DFT results

compound	symmetry	functional	remark	enthalpy of formation [eV per atom]	experimental value
Ni1 Ru1 Si4	P4/mmm	GGA-PBE	-	-0.35	-
Hf3 Mo2 N6 Zr1	R3	SevenNet-0 (machine-learned potential)	-	-1.10	-
Bi1 Ge4 Sb3 Te10	Pm	optB88-vdW	doubtful: it includes the strain energy of another functional's geometry	-0.08	-
CSi3	P3m1	PBE+D3(BJ)	doubtful: it includes the strain energy of another functional's geometry	0.26	-
As1 In4 N2 P1	P$\bar{4}$2m	PET-MAD-S 1.6 (machine-learned potential)	-	-0.08	-
MoO3	P4/nmm	GGA-PBE	-	-1.98	MoO3 (orthorhombic, Pnma): formation enthalpy = -745 kJ/mol (298 K)
S5 Se1 Sn3	Cm	PET-OMat-S+D3(BJ) (machine-learned potential)	-	-0.51	-
Bi1 Sb1 Sn1 Te4	R3m	PET-MAD-S 1.6 (machine-learned potential)	doubtful: it includes the strain energy of another functional's geometry	-0.23	-
In3 Mg1 Pt4 Zn4	Pmm2	PET-MAD-S 1.6 (machine-learned potential)	-	-0.48	-
Al1 Au1	P2$_1$/m	GGA-PBE	-	-0.41	Al1 Au1 (β): formation enthalpy = -77.4 kJ/mol, or -0.401 eV/atom
MgZnSSe	P3m1	LDA	doubtful: it includes the strain energy of another functional's geometry	-1.00	-
Cu4 La1 Ni1	Cmmm	SCAN	doubtful: it includes the strain energy of another functional's geometry	-0.19	Cu4 La1 Ni1 (P6/mmm): formation enthalpy = -93.3 kJ/mol (298 K)
ordered Sn$_{0.25}$Ge$_{0.125}$Si$_{0.625}$	Amm2	GGA-PBEsol	-	0.09	-
K2As2SnS6	P-3	GGA-PBEsol	doubtful: it includes the strain energy of another functional's geometry	-0.63	-
SrSnO2	P21/c	LDA	doubtful: it includes the strain energy of another functional's geometry	-2.33	-
Ag1 Ge2 In1 O6	R$\bar{3}$	LAK	doubtful: it includes the strain energy of another functional's geometry	-1.53	-